According to r²SCAN, Sc3HfAs4 (Cmmm) has an elastic constant (C11) of 187 GPa, an elastic constant (C12) of 36.1 GPa, an elastic constant (C13) of 80.1 GPa, an elastic constant (C22) of 236 GPa, an elastic constant (C23) of 35.5 GPa and an elastic constant (C33) of 189 GPa.
According to r²SCAN+U, ZnMnSn2O6 (R3) has an elastic constant (C11) of 298 GPa, an elastic constant (C12) of 150 GPa, an elastic constant (C13) of 97.8 GPa, an elastic constant (C33) of 209 GPa, an elastic constant (C44) of 35.3 GPa and an elastic constant (C14) of 14.7 GPa.
At the r²SCAN level, MnPdRhSe4 (Cm) shows an elastic constant (C46) of 2.0 GPa.
According to r²SCAN, Sc3MnB7 (Cmcm) has an elastic constant (C11) of 422 GPa, an elastic constant (C12) of 85.2 GPa, an elastic constant (C13) of 75.1 GPa, an elastic constant (C22) of 380 GPa, an elastic constant (C23) of 84.1 GPa and an elastic constant (C33) of 475 GPa.
According to r²SCAN+rVV10, C12H8O10P2W2 (P-1) has an elastic constant (C44) of 7.6 GPa, an elastic constant (C55) of 7.0 GPa, an elastic constant (C66) of 4.8 GPa, an elastic constant (C14) of -0.7 GPa, an elastic constant (C15) of -2.2 GPa and an elastic constant (C16) of -0.2 GPa.
At the r²SCAN+U level, NaCoF3 (Pnma) shows an elastic constant (C11) of 139 GPa, an elastic constant (C12) of 49.0 GPa, an elastic constant (C13) of 65.0 GPa, an elastic constant (C22) of 129 GPa, an elastic constant (C23) of 43.1 GPa and an elastic constant (C33) of 111 GPa.
At the r²SCAN level, Ti4Zn3Ga (Pmmm) shows an elastic constant (C44) of 78.9 GPa, an elastic constant (C55) of 111 GPa and an elastic constant (C66) of 112 GPa.
According to r²SCAN, Y2IrSi2 (C2/m) has an elastic constant (C11) of 190 GPa, an elastic constant (C12) of 85.4 GPa, an elastic constant (C13) of 51.8 GPa, an elastic constant (C22) of 224 GPa, an elastic constant (C23) of 62.6 GPa and an elastic constant (C33) of 233 GPa.
According to r²SCAN+rVV10, C6H4PbS2 (P21/c) has an elastic constant (C46) of -0.9 GPa.
At the r²SCAN+rVV10 level, As2O3 (C2) shows an elastic constant (C46) of -2.8 GPa.
At the r²SCAN level, CaY4Rh5 (P4/mmm) shows an elastic constant (C11) of 156 GPa, an elastic constant (C12) of 83.1 GPa, an elastic constant (C13) of 74.8 GPa, an elastic constant (C33) of 153 GPa, an elastic constant (C44) of 36.5 GPa and an elastic constant (C66) of 38.5 GPa.
According to r²SCAN, La3Ir2Si4 (C2/m) has an elastic constant (C46) of 2.1 GPa.